Calculated properties

At the r2SCAN level, SrAlH5 in Pbcm (remark: without LO-TO splitting) shows a maximum zone-center phonon frequency (no LO-TO splitting) of 1799 cm-1.

At the r2SCAN level, Ba4LaRu3O12 in C2/m (remark: without LO-TO splitting) shows a maximum zone-center phonon frequency (no LO-TO splitting) of 772 cm-1.

According to r2SCAN+U, RbW3Cl9 in P-3 (remark: without LO-TO splitting) has a maximum zone-center phonon frequency (no LO-TO splitting) of 332 cm-1.

At the r2SCAN+rVV10 level, MgSeO3·6H2O in R3 (remark: without LO-TO splitting) shows a maximum zone-center phonon frequency (no LO-TO splitting) of 3463 cm-1.

At the r2SCAN+U level, Sr2CoIrO6 in P-1 (remark: without LO-TO splitting) shows a maximum zone-center phonon frequency (no LO-TO splitting) of 733 cm-1.

According to r2SCAN, kyanite-type Al2GeO5 (remark: without LO-TO splitting) has a maximum zone-center phonon frequency (no LO-TO splitting) of 881 cm-1.

At the r2SCAN level, LiCaPO4 in P31c (remark: without LO-TO splitting) shows a maximum zone-center phonon frequency (no LO-TO splitting) of 1142 cm-1.

According to r2SCAN+rVV10, BaTeSe2 in Pm (remark: has imaginary modes; without LO-TO splitting) has a maximum zone-center phonon frequency (no LO-TO splitting) of 159 cm-1.